compound  space group  method  remark  result
tetragonal In6AlAs7  No. 119  SOGGA11  doubtful: it includes the strain energy of another functional's geometry  E_f -0.2 eV atom⁻¹
rhombohedral Al3C  No. 166  DFT-HSE06  -  N(E) within ~0.2 eV of EF 0.214 states/eV per atom; ⟨vF⟩ 9.656 10⁵ m/s